DFT results

r²SCAN gives W2Na2O7 (Cmce) a calculated bandgap of 4.35 eV.
r²SCANh gives BaMg5Nb5O21P (P1) (no spin) a calculated bandgap of 4.92 eV.